compound	method	remark	result
lone Ag adatom on 1.5% biaxially compressed Ru(0001)	r²SCAN+rVV10	the program warned about an electronic state	shortest adatom–Ru bond length at the saddle point of the hop with the lowest activation energy 2.66 angstrom; hTS of the easiest hop (zero at the clean surface's outermost atom) 2.27 angstrom; Bader partial charge at the lowest-barrier hop's transition state 0.06 e; size of the adatom's Hirshfeld spin moment at the activated state of the easiest hop 0.00 μ_B
Os adatom on bare RuAl(110)	rev-vdW-DF2	-	nearest Ru neighbor distance at the minimum-energy binding site 2.32 angstrom; vertical distance above the outermost atom of the clean surface, at the minimum-energy site 1.59 angstrom; net atomic charge from Bader analysis at the most stable site -0.85 e; magnitude of the Hirshfeld atomic spin population N↑ − N↓ of the adatom at the minimum-energy site 0.00 μ_B